DFT results

Cl at the Σ11 (332)[1-10] symmetric tilt grain boundary in bcc Mo, one solute atom per 0.93 nm²
functional: PBEsol
remark: the same calculation in r2SCAN missed its lab check
E_seg at the most favorable segregation site, relative to a substitutional site in bulk Mo (negative if bound): -1.56 eV